Relaxed structures from a DFT study of these cases:
- a 2-atom Ni cluster on α-cristobalite SiO2(101) with 2.4 OSiMe3 and 2.4 OH per nm²
- a single Ni adatom on α-cristobalite SiO2(101) with 2.4 OSiMe3 and 2.4 OH per nm²
- a 3-atom Ni cluster on α-cristobalite SiO2(101) with 2.4 OSiMe3 and 2.4 OH per nm²
- a 4-atom Ni cluster on α-cristobalite SiO2(101) with 2.4 OSiMe3 and 2.4 OH per nm²
- a 5-atom Ni cluster on α-cristobalite SiO2(101) with 2.4 OSiMe3 and 2.4 OH per nm²
- a 6-atom Ni cluster on α-cristobalite SiO2(101) with 2.4 OSiMe3 and 2.4 OH per nm²

They can include metastable forms and reference structures, such as a clean host or a free molecule. Learned potentials proposed many of the starting structures, and made any amorphous part.

A slab (C12H48Ni6O64Si36, net moment 4 μB), relaxed in r2SCAN+rVV10 with the first 40 atoms held:
166
Lattice="12.8567 0 0 -2.0524 12.6918 0 0 0 30.6" pbc="T T F"
H 7.08 2.814 2
H 3.353 5.987 2
H -0.375 9.16 2
H 8.755 12.333 2
H 1.73 0.184 2.474
H 10.859 3.357 2.474
H 7.132 6.53 2.474
H 3.405 9.703 2.474
O 5.86 1.102 3.332
O 2.133 4.275 3.332
O 11.262 7.448 3.332
O 7.535 10.621 3.332
Si 6.589 2.542 3.355
Si 2.862 5.715 3.355
Si -0.866 8.888 3.355
Si 8.264 12.061 3.355
Si 2.254 0.294 3.843
O 9.266 0.518 3.774
Si 11.383 3.467 3.843
O 5.539 3.691 3.774
Si 7.656 6.64 3.843
O 1.812 6.864 3.774
Si 3.929 9.813 3.843
O 10.942 10.037 3.774
O 0 2.816 3.898
O 9.129 5.989 3.898
O 5.402 9.162 3.898
O 1.675 12.335 3.898
Si 5.232 0.017 4.345
O 2.383 1.84 4.29
Si 1.505 3.19 4.345
O 11.512 5.013 4.29
Si 10.634 6.363 4.345
O 7.785 8.186 4.29
Si 6.907 9.536 4.345
O 4.058 11.358 4.29
O 7.806 2.577 4.414
O 4.078 5.75 4.414
O 0.351 8.923 4.414
O 9.48 12.096 4.414
Si 9.104 1.727 4.839
Si 5.373 4.888 4.843
Si 1.647 8.058 4.836
O 10.412 2.675 4.866
O 6.681 5.839 4.863
O 2.945 9.02 4.867
Si 10.785 11.238 4.859
O -0.773 12.197 4.864
O 1.582 3.839 5.822
O 10.64 6.972 5.85
O 6.948 10.243 5.807
O 5.204 0.578 5.864
O 8.873 1.2 6.342
O 5.164 4.242 6.304
O 1.42 7.364 6.271
O 10.677 10.653 6.367
O 5.698 8.383 7.011
O 0.461 1.978 7.246
Si 1.083 3.466 7.305
Si 6.405 9.816 7.273
Si 4.788 0.351 7.409
O 9.492 5.159 7.371
Si 10.186 6.624 7.357
O 1.98 11.624 7.607
O 11.07 0.71 7.69
O 3.615 6.868 7.705
Si 2.127 7.481 7.717
Si 9.562 1.256 7.797
O 7.279 3.732 7.809
Si 5.818 4.432 7.771
O -0.06 4.516 7.761
O 3.775 1.511 7.881
O 9.111 7.683 7.919
Si -1.635 10.763 7.893
O 5.328 10.871 7.864
O 6.042 6.002 8.059
Si 5.117 7.326 8.097
O 2.253 9.05 8.05
O -0.142 10.162 8.085
O 6.107 0.406 8.333
Si 12.542 1.006 8.281
O 7.638 9.793 8.313
O 9.594 2.756 8.441
O 2.275 3.583 8.381
Si 8.741 4.123 8.35
O 11.45 6.661 8.361
Si 1.423 10.363 8.43
O -1.577 12.298 8.398
O 8.716 0.294 8.757
O 4.863 3.716 8.845
Si -0.132 5.761 8.793
O 1.199 6.677 8.76
O 10.224 9.915 8.831
Si 5.274 12.161 8.841
Si 3.569 2.759 8.895
Si 8.906 8.976 8.879
O 5.268 8.058 9.529
O 12.492 1.65 9.767
H 12.202 2.562 9.876
O 8.604 4.823 9.857
H 8.795 5.775 9.878
H 4.465 8.53 10.044
O 1.73 10.446 10.056
H 7.418 2.197 10.289
O -0.324 5.177 10.283
O 3.325 2.245 10.389
O 8.663 8.491 10.391
O 5.081 11.819 10.403
H 1.402 11.173 10.598
H 5.839 1.905 10.991
H 11.328 7.919 10.962
H 0.228 8.193 10.979
Ni 6.929 5.108 11.122
Ni 5.434 6.793 11.124
Ni 3.014 9.14 11.135
C 6.909 1.86 11.195
H 9.762 1.152 11.296
H 9.701 11.175 11.405
H 7.813 12.096 11.405
H 2.22 5.717 11.536
C -0.609 7.737 11.52
H 6.221 9.79 11.621
Si 7.523 0.164 11.662
C 9.381 0.28 11.833
H 0.85 3.177 11.804
Si -0.228 5.936 11.768
H 0.443 12.281 11.764
H 2.226 12.524 11.825
H 0.55 1.461 12.036
Si 2.978 1.956 11.966
H 7.134 2.592 11.981
Si 8.602 9.005 11.974
Ni 3.344 7.055 12.062
H 10.854 10.02 12.052
C 3.316 0.141 12.241
C 9.836 10.397 12.158
C 1.19 2.289 12.34
Ni 4.905 8.667 12.29
Ni 5.092 4.979 12.376
C 1.524 5.832 12.417
H 10.45 4.972 12.453
H -0.677 8.245 12.485
C 6.893 9.594 12.495
H 5.089 3.082 12.761
H 9.696 0.364 12.876
C 11.461 4.995 12.866
H 8.279 6.763 12.892
H 10.01 7.174 12.895
H 11.802 3.962 12.964
H 3.576 4.1 12.98
H 1.737 6.771 12.987
H 4.159 11.23 12.986
C 4.019 3.073 13.051
H 1.682 4.988 13.088
C 9.01 7.565 13.063
H 6.96 10.513 13.082
H 9.747 10.868 13.141
H 6.484 8.808 13.186
C 4.642 12.193 13.199
H 1.258 12.545 13.294
H 1.051 2.465 13.41
H 5.931 0.188 13.57
H 11.403 5.424 13.869
H 5.356 12.032 14.01
H 3.963 2.791 14.107
H 8.934 7.861 14.113

A slab (C12H48Ni6O64Si36, net moment 4 μB), relaxed in r2SCAN+rVV10 with the first 40 atoms held:
166
Lattice="12.8567 0 0 -2.0524 12.6918 0 0 0 30.6" pbc="T T F"
H 7.08 2.814 2
H 3.353 5.987 2
H -0.375 9.16 2
H 8.755 12.333 2
H 1.73 0.184 2.474
H 10.859 3.357 2.474
H 7.132 6.53 2.474
H 3.405 9.703 2.474
O 5.86 1.102 3.332
O 2.133 4.275 3.332
O 11.262 7.448 3.332
O 7.535 10.621 3.332
Si 6.589 2.542 3.355
Si 2.862 5.715 3.355
Si -0.866 8.888 3.355
Si 8.264 12.061 3.355
Si 2.254 0.294 3.843
O 9.266 0.518 3.774
Si 11.383 3.467 3.843
O 5.539 3.691 3.774
Si 7.656 6.64 3.843
O 1.812 6.864 3.774
Si 3.929 9.813 3.843
O 10.942 10.037 3.774
O 0 2.816 3.898
O 9.129 5.989 3.898
O 5.402 9.162 3.898
O 1.675 12.335 3.898
Si 5.232 0.017 4.345
O 2.383 1.84 4.29
Si 1.505 3.19 4.345
O 11.512 5.013 4.29
Si 10.634 6.363 4.345
O 7.785 8.186 4.29
Si 6.907 9.536 4.345
O 4.058 11.358 4.29
O 7.806 2.577 4.414
O 4.078 5.75 4.414
O 0.351 8.923 4.414
O 9.48 12.096 4.414
Si 9.105 1.723 4.822
Si 1.642 8.066 4.826
O 10.408 2.674 4.864
Si 5.38 4.886 4.85
O 6.673 5.856 4.865
O 2.95 9.018 4.87
Si 10.781 11.236 4.854
O -0.772 12.193 4.864
O 5.278 0.609 5.85
O 1.555 3.852 5.825
O 10.652 7.014 5.835
O 6.915 10.149 5.85
O 8.904 1.074 6.278
O 5.265 4.212 6.315
O 1.354 7.446 6.281
O 10.632 10.65 6.354
O 0.51 1.961 7.237
Si 1.127 3.45 7.33
O 9.517 5.24 7.329
Si 4.873 0.314 7.381
Si 10.25 6.676 7.37
O 3.635 6.891 7.435
Si 6.522 9.85 7.392
O 5.776 8.427 7.455
O 2.159 11.532 7.473
O 11.17 0.556 7.58
Si 9.711 1.234 7.66
Si 2.152 7.477 7.673
Si 5.921 4.368 7.79
O -0.057 10.133 7.817
Si -1.56 10.743 7.828
O 3.793 1.397 7.872
O 7.42 3.765 7.888
O 0.003 4.451 7.915
O 5.49 10.974 7.944
O 9.219 7.754 7.984
O 9.887 2.781 8.054
O 5.992 5.939 8.148
Si 12.609 0.935 8.226
Si 5.024 7.22 8.204
O 2.299 9.006 8.2
O 6.164 0.431 8.349
O 2.388 3.535 8.331
Si 8.96 4.084 8.305
O 11.567 6.674 8.309
O 7.822 9.916 8.333
Si 1.454 10.363 8.317
O -1.425 12.275 8.336
O 1.323 6.614 8.739
O 8.812 0.486 8.761
O 4.974 3.578 8.829
Si 5.412 12.305 8.844
Si 3.639 2.667 8.87
Si -0.062 5.774 8.852
O 10.397 9.925 8.874
Si 9.038 9.04 8.959
O 12.471 1.539 9.723
H 12.09 2.416 9.835
O 4.668 7.504 9.764
O 9.168 4.428 9.868
O 1.491 10.706 9.942
H 7.409 2.394 10.122
H 4.148 8.303 10.07
H 7.375 6.109 10.21
H 8.448 4.87 10.345
H 1.049 11.505 10.26
O 3.385 2.14 10.355
O -0.229 5.377 10.4
O 8.758 8.679 10.482
O 5.316 12.022 10.455
H 0.12 8.467 10.663
H 5.906 1.991 10.937
H 5.93 5.293 10.857
C 6.985 2.074 11.072
C 6.772 5.947 11.111
H 11.321 8.076 11.138
Ni 5.087 10.167 11.08
Ni 2.883 9.941 11.24
H 8.056 12.628 11.15
H 2.475 6.698 11.277
H 9.903 1.652 11.467
Ni 5.961 7.638 11.489
C -0.492 8.021 11.453
Si 7.745 0.492 11.669
H 1 3.444 11.687
C 9.598 0.654 11.794
H 7.17 2.876 11.791
Si 0.078 6.277 11.782
H 0.532 1.767 11.934
H 7.358 5.494 11.912
H 0.223 12.315 11.913
Si 2.99 1.992 11.953
Si 7.97 8.412 11.955
H 2.008 12.422 11.994
C 1.911 6.306 12.128
H 9.425 6.409 12.111
C 1.24 2.536 12.243
C 3.121 0.169 12.349
H -0.372 8.645 12.344
H 8.816 10.756 12.308
H 2.314 5.324 12.383
H 4.359 3.978 12.547
Ni 4.121 8.666 12.585
H 9.956 0.506 12.814
C 9.128 7.202 12.799
H 11.06 5.077 12.872
Ni 6.286 9.543 12.919
C 4.172 2.994 12.986
H 2.107 6.965 12.985
C 8.301 10.069 12.98
H 5.135 2.5 13.109
H 10.036 7.706 13.132
C -0.817 5.441 13.182
H 3.84 12.511 13.182
H 1.087 2.737 13.306
C 4.914 12.674 13.275
H 1.023 12.679 13.426
H 7.497 10.71 13.457
H -0.242 4.592 13.553
H 8.658 6.741 13.671
H 5.342 11.752 13.682
Ni 5.679 7.552 13.802
H 8.956 9.801 13.811
H 7.128 0.784 14.004
H 3.752 3.153 13.983
H -0.967 6.131 14.016

A slab (C12H48Ni6O64Si36, net moment 4 μB), relaxed in PBEsol with the first 40 atoms held:
166
Lattice="12.8567 0 0 -2.0524 12.6918 0 0 0 30.6" pbc="T T F"
H 7.08 2.814 2
H 3.353 5.987 2
H -0.375 9.16 2
H 8.755 12.333 2
H 1.73 0.184 2.474
H 10.859 3.357 2.474
H 7.132 6.53 2.474
H 3.405 9.703 2.474
O 5.86 1.102 3.332
O 2.133 4.275 3.332
O 11.262 7.448 3.332
O 7.535 10.621 3.332
Si 6.589 2.542 3.355
Si 2.862 5.715 3.355
Si -0.866 8.888 3.355
Si 8.264 12.061 3.355
Si 2.254 0.294 3.843
O 9.266 0.518 3.774
Si 11.383 3.467 3.843
O 5.539 3.691 3.774
Si 7.656 6.64 3.843
O 1.812 6.864 3.774
Si 3.929 9.813 3.843
O 10.942 10.037 3.774
O 0 2.816 3.898
O 9.129 5.989 3.898
O 5.402 9.162 3.898
O 1.675 12.335 3.898
Si 5.232 0.017 4.345
O 2.383 1.84 4.29
Si 1.505 3.19 4.345
O 11.512 5.013 4.29
Si 10.634 6.363 4.345
O 7.785 8.186 4.29
Si 6.907 9.536 4.345
O 4.058 11.358 4.29
O 7.806 2.577 4.414
O 4.078 5.75 4.414
O 0.351 8.923 4.414
O 9.48 12.096 4.414
Si 1.65 8.057 4.847
Si 9.107 1.725 4.852
O 10.418 2.676 4.884
Si 5.375 4.888 4.853
O 6.689 5.839 4.879
O 2.95 9.024 4.884
Si 10.788 11.236 4.874
O -0.767 12.199 4.88
O 1.576 3.847 5.829
O 6.962 10.251 5.812
O 5.201 0.546 5.888
O 10.646 6.956 5.866
O 5.155 4.249 6.323
O 1.42 7.367 6.293
O 8.866 1.201 6.363
O 10.685 10.663 6.396
O 5.677 8.407 7.006
O 0.469 1.994 7.282
Si 1.087 3.49 7.327
Si 6.404 9.835 7.283
O 9.485 5.181 7.443
Si 10.191 6.643 7.388
Si 4.806 0.367 7.452
O 11.078 0.721 7.702
O 3.613 6.868 7.749
Si 2.125 7.497 7.748
O 1.985 11.656 7.735
Si 9.566 1.27 7.821
O 7.274 3.733 7.822
O -0.061 4.54 7.796
Si 5.819 4.461 7.791
O 3.797 1.553 7.89
O 9.118 7.727 7.917
Si -1.638 10.785 7.935
O 5.33 10.909 7.865
O 6.067 6.039 8.059
Si 5.118 7.356 8.117
O 2.265 9.072 8.078
O -0.145 10.173 8.148
Si 12.541 1.032 8.326
O 7.627 9.814 8.345
O 6.133 0.449 8.376
O 2.285 3.621 8.403
Si 8.724 4.129 8.403
O 11.449 6.692 8.411
O 9.601 2.769 8.476
Si 1.422 10.366 8.516
O -1.57 12.322 8.45
O 8.744 0.31 8.815
Si -0.132 5.78 8.845
O 1.199 6.708 8.813
Si 3.579 2.789 8.923
O 4.869 3.764 8.89
Si 8.899 8.995 8.914
O 10.214 9.951 8.891
Si 5.293 12.178 8.88
O 5.292 8.13 9.536
O 12.465 1.675 9.819
H 12.229 2.616 9.907
O 8.554 4.777 9.939
H 8.8 5.725 10.015
H 4.467 8.508 10.125
O 1.719 10.366 10.157
O -0.325 5.186 10.34
O 3.33 2.267 10.418
O 8.647 8.473 10.419
O 5.096 11.788 10.437
H 7.592 2.169 10.54
H 1.469 11.128 10.718
Ni 5.441 6.749 11.026
H 5.929 1.877 11.077
Ni 6.849 5.05 11.067
H 11.415 7.929 11.069
H 0.326 8.2 11.247
Ni 2.948 9.008 11.199
H 9.892 0.607 11.267
C 6.983 1.794 11.38
H 2.259 5.529 11.578
C -0.561 7.71 11.693
H 6.184 9.671 11.747
H 9.616 11.064 11.735
H 0.492 12.304 11.724
Si 7.519 0.051 11.776
H 2.297 12.545 11.798
Si -0.183 5.899 11.858
H 0.593 1.466 11.983
Si 3.026 1.965 12.011
H 0.896 3.213 12.031
Ni 3.358 6.875 12.01
C 9.354 0.1 12.083
Si 8.55 8.82 12.053
C 3.376 0.139 12.231
H 7.156 2.476 12.232
H 7.728 11.788 12.207
Ni 4.953 5.001 12.298
Ni 4.863 8.551 12.28
H 10.788 9.84 12.258
C 1.236 2.243 12.422
C 9.759 10.202 12.403
C 1.583 5.756 12.473
H 10.55 4.78 12.564
C 6.814 9.305 12.62
H 5.139 3.173 12.659
H 8.212 6.492 12.726
H -0.712 8.157 12.689
H 9.968 6.895 12.763
H 4.143 11.003 12.949
H 9.543 0.656 13.016
C 11.557 4.923 12.985
H 1.847 6.738 12.984
C 8.961 7.273 12.984
C 4.095 3.084 13.073
H 3.601 4.103 13.147
H 6.41 8.364 13.128
H 11.995 3.928 13.162
H 1.712 4.941 13.201
C 4.582 11.983 13.238
H 1.315 12.501 13.281
H 6.855 10.098 13.384
H 9.663 10.557 13.443
H 1.097 2.248 13.516
H 3.774 12.624 13.622
H 11.449 5.421 13.961
H 4.187 2.721 14.112
H 8.894 7.455 14.07
H 5.283 11.801 14.069

A slab (C12H48Ni6O64Si36, net moment 4 μB), relaxed in rev-vdW-DF2 with the first 40 atoms held:
166
Lattice="12.8567 0 0 -2.0524 12.6918 0 0 0 30.6" pbc="T T F"
H 7.08 2.814 2
H 3.353 5.987 2
H -0.375 9.16 2
H 8.755 12.333 2
H 1.73 0.184 2.474
H 10.859 3.357 2.474
H 7.132 6.53 2.474
H 3.405 9.703 2.474
O 5.86 1.102 3.332
O 2.133 4.275 3.332
O 11.262 7.448 3.332
O 7.535 10.621 3.332
Si 6.589 2.542 3.355
Si 2.862 5.715 3.355
Si -0.866 8.888 3.355
Si 8.264 12.061 3.355
Si 2.254 0.294 3.843
O 9.266 0.518 3.774
Si 11.383 3.467 3.843
O 5.539 3.691 3.774
Si 7.656 6.64 3.843
O 1.812 6.864 3.774
Si 3.929 9.813 3.843
O 10.942 10.037 3.774
O 0 2.816 3.898
O 9.129 5.989 3.898
O 5.402 9.162 3.898
O 1.675 12.335 3.898
Si 5.232 0.017 4.345
O 2.383 1.84 4.29
Si 1.505 3.19 4.345
O 11.512 5.013 4.29
Si 10.634 6.363 4.345
O 7.785 8.186 4.29
Si 6.907 9.536 4.345
O 4.058 11.358 4.29
O 7.806 2.577 4.414
O 4.078 5.75 4.414
O 0.351 8.923 4.414
O 9.48 12.096 4.414
Si 9.105 1.723 4.856
O 10.419 2.676 4.894
Si 5.374 4.883 4.863
O 6.689 5.84 4.889
Si 1.648 8.054 4.853
O 2.953 9.021 4.894
Si 10.785 11.234 4.876
O -0.765 12.197 4.891
O 1.587 3.844 5.833
O 6.949 10.254 5.817
O 5.204 0.582 5.878
O 10.636 6.974 5.864
O 5.163 4.232 6.333
O 1.409 7.351 6.295
O 8.856 1.179 6.361
O 10.659 10.637 6.389
O 5.703 8.372 7.016
O 0.461 1.97 7.263
Si 1.074 3.472 7.323
Si 6.398 9.822 7.291
Si 4.782 0.355 7.432
O 9.489 5.152 7.405
Si 10.174 6.632 7.381
O 1.975 11.617 7.634
O 11.081 0.653 7.685
O 3.62 6.827 7.733
Si 2.13 7.464 7.747
Si 9.572 1.225 7.815
Si 5.823 4.419 7.811
O -0.088 4.523 7.767
O 3.751 1.514 7.907
O 7.285 3.694 7.853
O 9.08 7.691 7.938
Si -1.63 10.743 7.918
O 5.295 10.866 7.884
O 6.071 5.998 8.101
Si 5.124 7.319 8.121
O 2.295 9.039 8.087
O -0.137 10.108 8.083
Si 12.548 0.984 8.304
O 6.102 0.425 8.374
O 2.259 3.603 8.422
Si 8.755 4.099 8.395
O 11.437 6.689 8.404
O 7.625 9.819 8.356
O -1.534 12.286 8.432
O 9.634 2.732 8.465
Si 1.427 10.343 8.463
O 8.727 0.273 8.801
Si -0.149 5.758 8.828
O 1.197 6.673 8.812
Si 3.55 2.758 8.944
O 4.859 3.716 8.901
Si 8.892 8.98 8.923
O 10.228 9.912 8.886
Si 5.264 12.154 8.884
O 5.273 8.099 9.546
O 12.463 1.628 9.801
H 12.137 2.539 9.901
O 8.628 4.761 9.931
H 8.854 5.713 9.997
H 4.453 8.509 10.075
O 1.702 10.416 10.103
H 7.396 2.207 10.317
O -0.355 5.152 10.319
O 3.298 2.237 10.444
O 8.65 8.486 10.446
O 5.07 11.812 10.457
H 1.366 11.157 10.642
H 5.8 1.916 11.015
H 11.335 7.913 11.017
Ni 5.505 6.801 11.14
H 0.249 8.165 11.058
C 6.876 1.876 11.228
Ni 6.907 5.064 11.174
Ni 2.954 9.055 11.246
H 9.747 1.184 11.352
H 9.707 11.193 11.423
H 7.814 12.12 11.515
H 2.186 5.577 11.603
C -0.606 7.715 11.592
Si 7.5 0.185 11.72
H 6.201 9.811 11.703
H 0.376 12.247 11.746
Si -0.257 5.897 11.829
C 9.362 0.318 11.912
H 0.779 3.137 11.867
H 2.175 12.47 11.877
Si 2.932 1.922 12.028
H 7.099 2.617 12.018
Si 8.6 9.02 12.039
H 0.499 1.404 12.08
Ni 3.389 6.917 12.097
H 10.86 10.048 12.122
C 9.832 10.429 12.204
C 3.246 0.088 12.267
C 1.132 2.243 12.397
Ni 5.014 5.059 12.438
Ni 4.873 8.629 12.361
H 10.387 4.955 12.489
C 1.5 5.746 12.488
H -0.678 8.226 12.565
C 6.875 9.586 12.574
H 5.059 2.996 12.872
C 11.402 4.96 12.914
H 9.659 0.436 12.966
H 11.727 3.913 13.017
H 1.754 6.699 13.03
H 8.312 6.767 12.986
H 10.042 7.228 13.025
H 4.147 11.235 13.074
C 3.989 2.99 13.161
H 3.58 4.036 13.159
H 1.632 4.91 13.185
C 9.021 7.597 13.158
H 6.48 8.765 13.244
H 6.939 10.487 13.202
H 9.728 10.927 13.181
C 4.608 12.221 13.266
H 1.146 12.47 13.322
H 0.991 2.404 13.478
H 5.873 0.213 13.616
H 11.346 5.393 13.924
H 5.326 12.1 14.091
H 3.928 2.647 14.207
H 8.913 7.919 14.207

A slab (C12H48Ni6O64Si36, net moment 4 μB), relaxed in PBEsol with the first 40 atoms held:
166
Lattice="12.8567 0 0 -2.0524 12.6918 0 0 0 30.6" pbc="T T F"
H 7.08 2.814 2
H 3.353 5.987 2
H -0.375 9.16 2
H 8.755 12.333 2
H 1.73 0.184 2.474
H 10.859 3.357 2.474
H 7.132 6.53 2.474
H 3.405 9.703 2.474
O 5.86 1.102 3.332
O 2.133 4.275 3.332
O 11.262 7.448 3.332
O 7.535 10.621 3.332
Si 6.589 2.542 3.355
Si 2.862 5.715 3.355
Si -0.866 8.888 3.355
Si 8.264 12.061 3.355
Si 2.254 0.294 3.843
O 9.266 0.518 3.774
Si 11.383 3.467 3.843
O 5.539 3.691 3.774
Si 7.656 6.64 3.843
O 1.812 6.864 3.774
Si 3.929 9.813 3.843
O 10.942 10.037 3.774
O 0 2.816 3.898
O 9.129 5.989 3.898
O 5.402 9.162 3.898
O 1.675 12.335 3.898
Si 5.232 0.017 4.345
O 2.383 1.84 4.29
Si 1.505 3.19 4.345
O 11.512 5.013 4.29
Si 10.634 6.363 4.345
O 7.785 8.186 4.29
Si 6.907 9.536 4.345
O 4.058 11.358 4.29
O 7.806 2.577 4.414
O 4.078 5.75 4.414
O 0.351 8.923 4.414
O 9.48 12.096 4.414
Si 9.108 1.721 4.848
O 10.417 2.674 4.883
Si 5.378 4.89 4.857
O 6.687 5.845 4.882
Si 1.655 8.066 4.854
O 2.959 9.026 4.881
Si 10.775 11.238 4.855
O -0.765 12.186 4.884
O 10.686 7.005 5.838
O 5.288 0.614 5.862
O 1.518 3.807 5.855
O 6.936 10.12 5.871
O 8.911 1.112 6.333
O 5.167 4.272 6.339
O 1.48 7.466 6.346
O 10.502 10.676 6.351
O 9.565 5.092 7.213
O 0.534 1.87 7.326
Si 10.24 6.561 7.333
O 2.144 11.431 7.33
Si 4.86 0.219 7.377
Si 1.139 3.375 7.373
O 5.871 8.261 7.401
Si 6.537 9.729 7.4
O -0.135 10.098 7.612
O 11.13 0.568 7.713
O 7.38 3.701 7.71
Si 9.64 1.197 7.777
Si 5.885 4.327 7.795
O 3.656 6.961 7.828
Si 2.147 7.527 7.825
Si -1.639 10.676 7.802
O 3.753 1.26 7.932
O 9.141 7.595 7.919
O 0.006 4.35 8.011
O 5.456 10.803 7.973
Si 12.594 0.887 8.344
O 9.757 2.719 8.323
O 2.437 3.482 8.333
Si 8.862 4.071 8.263
O 6.002 5.84 8.348
O 11.517 6.574 8.326
Si 1.31 10.415 8.27
O 6.126 0.276 8.393
Si 5.145 7.226 8.432
O 2.14 9.046 8.408
O 7.816 9.802 8.397
O -1.502 12.171 8.451
O 8.749 0.34 8.816
O 5.026 3.43 8.833
O 1.268 6.58 8.788
O 10.397 9.753 8.838
Si 3.656 2.566 8.896
Si -0.093 5.712 8.899
Si 9.036 8.868 8.926
Si 5.36 12.124 8.899
O 8.862 4.65 9.781
O 1.03 11.096 9.758
H 0.333 11.784 9.785
O 12.521 1.485 9.856
H 12.244 2.412 9.957
H 8.311 5.427 9.976
O 5.194 7.693 9.971
H -0.116 8.421 10.307
O 3.383 2.1 10.411
O 8.828 8.366 10.433
O -0.281 5.364 10.469
H 4.435 8.18 10.486
O 5.247 11.739 10.495
H 7.804 2.216 10.832
H 11.108 8.147 10.977
Ni 4.066 10.138 10.985
H 10.17 0.6 11.173
H 2.305 7.031 11.224
C -0.675 8.112 11.205
H 6.386 9.581 11.34
H 6.193 1.715 11.415
H 4.128 4.994 11.353
Ni 1.848 10.587 11.474
C 7.271 1.691 11.64
H 0.991 3.756 11.552
H 6.973 6.078 11.568
H 8.059 11.568 11.598
Si -0.068 6.449 11.747
Si 5.819 12.635 11.851
C 7.68 12.563 11.872
Si 3.234 2.728 11.952
H 5.396 3.907 11.955
H 8.658 5.635 12.035
Si 8.284 8.133 11.995
H -0.438 8.874 11.978
C 4.348 4.215 12.1
Ni 2.751 8.554 12.071
H 0.884 2.096 12.196
C 7.831 6.339 12.213
C 1.752 6.66 12.153
C 1.435 3.049 12.269
C 6.784 9.184 12.29
H 4.38 0.641 12.481
H 2.276 5.751 12.482
H 7.438 2.262 12.569
H 5.963 8.609 12.751
H 10.108 0.106 12.883
H 10.802 5.612 12.977
H 1.778 7.406 13.032
H 9.968 9.663 13.006
H 7.031 10.028 12.95
C 3.822 1.409 13.142
H 4.271 4.676 13.099
Ni 3.388 10.557 13.11
C 11.878 5.707 13.191
C 9.592 8.649 13.219
H 1.295 3.446 13.288
H 7.493 6.194 13.254
H 10.454 7.97 13.264
Ni 1.559 12.057 13.29
H -0.591 4.701 13.416
C 5.09 11.906 13.421
Ni 1.286 9.824 13.543
H 5.19 10.777 13.453
H 4.013 12.244 13.565
H 2.915 0.96 13.673
H 4.521 1.798 13.901
H -0.862 6.327 14.094
H 9.126 8.67 14.219
H 5.627 12.271 14.316
